Computed values

gaseous Al(SiCl3)Cl2, name: dichloro(trichlorosilyl)aluminium by binary-encounter-Bethe (BEB) theory on G0W0 levels//ωB97X-D3(BJ) (remark: this method missed its lab check) => maximum total electron ionization cross section σ_max 22.0 Å²
gaseous C2F5Br, name: bromopentafluoroethane by binary-encounter-Bethe (BEB) theory on G0W0 levels//ωB97X-D3(BJ) (remark: this method missed its lab check) => maximum total electron ionization cross section σ_max 12.1 Å²
gaseous Mn(OH)2, name: dihydroxomanganese by binary-encounter-Bethe (BEB) theory on G0W0 levels//ωB97X-D3(BJ) (remark: not checked against measurements) => maximum total electron ionization cross section σ_max 8.13 Å², electron energy at the ionization cross section maximum 95 eV
gaseous Ti(NH2)4, name: tetraamidotitanium by binary-encounter-Bethe (BEB) theory on G0W0 levels//ωB97X-D3(BJ) (remark: not checked against measurements) => maximum total electron ionization cross section σ_max 16.3 Å², electron energy at the ionization cross section maximum 76 eV
gaseous AgCp, name: (cyclopentadienyl)silver by binary-encounter-Bethe (BEB) theory on G0W0 levels//ωB97X-D3(BJ) (remark: not checked against measurements) => maximum total electron ionization cross section σ_max 19.3 Å², electron energy at the ionization cross section maximum 72 eV
gaseous InMe3(C2H4), name: (ethylene)trimethylindium by binary-encounter-Bethe (BEB) theory on Hartree-Fock orbitals with an ωB97M-V threshold (remark: this method missed its lab check) => maximum total electron ionization cross section σ_max 18.8 Å²